r2SCAN+D3(BJ) gives a sheet of Sb4SSe2Te3 [Cm] (2 layers) an energy of cleavage of 0.31 J/m^2.
rev-vdW-DF2 gives a two-dimensional crystal of lead selenide (PbSe) [Cmcm] (4L) an energy of cleavage of 0.46 J/m^2.
r2SCAN+D3(BJ) gives a two-dimensional crystal of tin zinc oxide (Sn5ZnO6) [Pm] (1L) an energy of cleavage of 0.42 J/m^2.
PET-OMAD-S+D3(BJ) (machine-learned potential) gives a sheet of HfS2 [P63mc] (2 layers) an energy of cleavage of 0.65 J/m^2.
PET-OMAD-S+D3(BJ) (machine-learned potential) predicts that a sheet of 6R-PbI2 [R-3m] (3 layers) has an energy of cleavage of 0.35 J/m^2.
PBE+D3(BJ) gives a two-dimensional crystal of Ga3TeSe2 [Cm] (2L) an energy of cleavage of 0.31 J/m^2.
r2SCAN+D3(BJ) predicts that a two-dimensional crystal of MoSSe [Pnma] (2L) has an energy of cleavage of 0.45 J/m^2.
r2SCAN+D3(BJ) predicts that a two-dimensional crystal of gamma-gallium selenide [R3m] (1L) has an energy of cleavage of 0.26 J/m^2.
DFT-LDA predicts that a sheet of BiSbSeTe2 [C2/m] (2 layers) has an energy of cleavage of 0.34 J/m^2.
optB88-vdW gives a two-dimensional crystal of 1T-tantalum disulfide (3L) an energy of cleavage of 0.56 J/m^2.
SevenNet-l3i5+D3(BJ) (machine-learned potential) gives a two-dimensional crystal of bismuth tellurochloride (BiTeCl) [P63mc] (1L) an energy of cleavage of 0.27 J/m^2.
rev-vdW-DF2 predicts that a two-dimensional crystal of PbGeS3 [P21/c] (1L) has an energy of cleavage of 0.40 J/m^2.